DFT results

Task: estimate the PBEsol + transition-state theory with r2SCAN vibrations result for IrSi (space group Pnma) (stoichiometric crystal) (remark: the same calculation in r2SCAN missed its lab check on diffusion in compounds; the perfect crystal would probably distort at 0 K; a lower path may exist; the crystal distorts easily, so it may depend on the cell; may not be converged with the cell's size).
Answer: local Arrhenius slope at 300 °C, as an activation energy, of the net-transport (not tracer) diffusivity of Ir in the a direction 4.03 eV, log10 of the mass-transport (non-tracer) diffusion coefficient of Ir along the a axis in cm²/s at 100 °C -57.1, log10 of the mass-transport (non-tracer) diffusion coefficient of Ir along the a axis in cm²/s at 300 °C -38.1 and log10 of the mass-transport (non-tracer) diffusion coefficient of Ir along the a axis in cm²/s at 400 °C -32.8